ωB97X-D3(BJ) run on the gas-phase protolysis MoH2(EtCp)2 + CH3OH → MoH2(CH3O)(EtCp) + EtCpH, EtCpH: 1-ethylcyclopentadiene finished: Mo-C distance (reacting bond in the first reactant) = 2.22 Å, Mo-C Mayer bond order (reacting bond in the first reactant) = 2.37, Hirshfeld charge on the Mo in the first reactant = 0.35 e, H-O distance (reacting bond in the second reactant) = 0.96 Å, H-O Mayer bond order (reacting bond in the second reactant) = 0.98